| Compound | System | Method | Remark | Result |
|---|---|---|---|---|
| gas-phase reaction AlH3 → AlH2 + H | - | optB88-vdW//PBE0-D3(BJ) | not checked against measurements | Δ$_{r}$H(298 K) 344.9 kJ/mol |
| bare W(110) slab | tetrakis(dimethylamido)zirconium adsorbed on a full inhibitor layer of (dimethylamino)trimethylsilane (bound by SiMe3(NMe2) → SiC5H14N* + ½ H2; 2.0 per nm²), in-plane cell area 1.48 nm² | rev-vdW-DF2//r²SCAN+rVV10 | not checked against measurements | molecular ΔE$_{ads}$ (negative for binding) -0.58 eV |